First-principles data

The reaction B-O + NH3 → B-NH2 + H-O of one molecule with one B-O bond in BPSG with an atomic ratio B:P:Si = 3:2:14 (modeled as Si28B6P4O75) (single representative site, bond length 1.35 Å, bond angle 149° at the leaving O, nearest neighbors 3 O for the attacked B and 1 B and 1 Si for the leaving O) was studied in r²SCAN+rVV10 (remark: barely checked against measurements; the glass is a bond-switching model; probably about 0.2 eV too low, to judge by coupled cluster on molecules), where its transition-state energy relative to the gas-phase molecule and pristine glass equals 0.97 eV.

Within ωB97X-D3(BJ), the ZrCl4 + H → ZrCl3 + HCl abstraction transition state in the gas phase (on the doublet surface) is found to have a magnitude of the imaginary vibrational frequency of 390 cm-1, a length of the additional Zr-H bond between the two reactants of 2.33 Å, a Zr-H Mayer bond order (extra bond between the reactants) of 0.21, a Hirshfeld partial charge summed over the first reactant's atoms of -0.11 e and a total spin population on the atoms of the first reactant of 0.93.

Within r²SCAN+rVV10, wz-ZnO with a cation-site Sr concentration of 16.7% (cell and ions relaxed to zero stress, single Zn40Sr8O48 SQS cell) is found to have a volume per cation of 25.61 Å3, a c/a ratio of 1.584 and a mean wurtzite internal parameter u of 0.3849.

gaseous RuMe3⁻ (singlet, anion of: trimethylruthenium) was studied in ωB97X-D3(BJ), where its ZPE equals 2.811 eV.

CH3NCCH2 adsorbed on Si-terminated NiSi2(111) was studied in optB88-vdW//rev-vdW-DF2 (remark: the same calculation in rev-vdW-DF2 missed its lab check on binding energies), where its harmonic Gibbs free energy of adsorption at 10 Pa and 200 °C equals -0.64 eV, its harmonic Gibbs free energy of adsorption at 10 Pa and 300 °C equals -0.35 eV and its harmonic Gibbs free energy of adsorption at 10 Pa and 400 °C equals -0.05 eV.

the gas-phase fragmentation of precursor ion W(CO)4(PF3)⁺ to product ion W(CO)3(PF3)⁺ and neutral CO was studied in ωB97M-V//ωB97X-D3(BJ) (remark: not checked against measurements; far from the other functionals), where its dissociation energy at 0 K equals 1.79 eV.

Within r²SCAN ΔSCF, an O atom (of a hydroxyl; neighbours Ga at 1.84 Å (which has 4 O), Zn at 2.00 Å (5 O); H at 1.001 Å; 1.0 Å from the defect) at interstitial H (charge -1; as a hydroxyl; nearest metals Ga at 2.2 Å, In at 2.5 Å, Zn at 2.6 Å, Ga at 2.7 Å and Ga at 2.8 Å) in amorphous InGaZnO4 (cooled at 3 K/ps) (remark: a learned potential made the glass; it may ionize in a larger cell; metals trap two of the electrons, and in HSE06 such forms are almost never as stable as charge +1; includes a lasting rearrangement of the glass; without the cell's charged background, about 0.2 eV higher per unit of positive charge) is found to have a XPS chemical shift ΔE_b of the O 1s level relative to its mean in the defect-free film of 1.14 eV.

aniline adsorbed on bare β-Ga2O3(010) (molecular adsorbate, areal density 0.73 nm⁻²) was studied in r²SCAN+rVV10 (remark: the surface is metastable, as it has a lower form), where its min. d(N–Ga), adsorbate N to surface Ga equals 2.02 Å, its smallest H-acceptor separation among adsorbate-donated N-H···O hydrogen bonds equals 1.64 Å, its largest-magnitude change in N-H bond length on adsorption (signed) equals 0.063 Å, its largest-magnitude change in C-N bond length on adsorption (signed) equals 0.055 Å and its largest Δd(C-C) on adsorption equals 0.016 Å.